First-principles data

- P substituting for Ni at the Σ5 (210)[001] symmetric tilt grain boundary in CsCl-type NiAl, 1.36 solute atoms per nm²: RPBE (remark: not checked against measurements) segregation energy from the same sort of site in bulk NiAl (negative if bound) (most stable site) -1.26 eV